DFT results

| formula | symmetry | case | method | result | expt. |
|---|---|---|---|---|---|
| PbCO2Cl | C2/m | -2% biaxial strain in the (010) plane | DFT-PBEsol | static k value 26.9 | - |
| Sr2PtAl | #160 | +1% uniaxial strain parallel to [11-20] | HISS | density of states within about 0.2 eV of the Fermi energy 0.656 states/eV per atom; Fermi velocity averaged over the Fermi surface 5.460 10⁵ m/s; strain-induced change in total energy 0.503 meV atom⁻¹; uniaxial stress (tension positive) 0.396 GPa | - |
| InCdGaF6 | #149 | +3.6% isotropic strain within the (0001) plane | GW (G₀W₀@HSE06) | computed lowest direct bandgap 5.910 eV | - |
| rhombohedral LaFeO3 | R-3c | - | BEEF-vdW | total magnetic moment per atom 0.68 μB/atom | LaFeO3 (orthorhombic perovskite, Pnma): saturation moment per atom 0.0088 μB (single crystal, in a saturating field, weak ferromagnetic moment of canted antiferromagnet, bulk) |